Calculated properties

We ran r²SCAN on the iron boride FeB (space group I4₁/amd) and found that its lattice mismatch strain on MgO(001) (best symmetry-preserving match) is 1.8 %, its MCIA on MgO(001) (mismatch ≤ 2%) is 9 Å², its epitaxial strain on MgO(001) (best simple symmetry-preserving lattice match) is 1.8 % and its strain ε at the optimal simple lattice match with MgO(001) is 1.8 %.
When the manganese iron aluminum boride Mn₄Fe₁₀AlB₄ (space group P4̄m2) is calculated with r²SCAN, the lattice mismatch strain on MgO(001) (best symmetry-preserving match) is 1.3 %, the MCIA on MgO(001) (mismatch ≤ 2%) is 9 Å², the epitaxial strain on MgO(001) (best simple symmetry-preserving lattice match) is 1.3 % and the strain ε at the optimal simple lattice match with MgO(001) is 1.3 %.
When D03 Fe₃Ga is calculated with r²SCAN, the lattice mismatch strain on MgO(001) (best symmetry-preserving match) is 2.6 %, the MCIA on MgO(001) (mismatch ≤ 2%) is 150 Å², the epitaxial strain on MgO(001) (best simple symmetry-preserving lattice match) is 2.6 % and the strain ε at the optimal simple lattice match with MgO(001) is 2.6 %.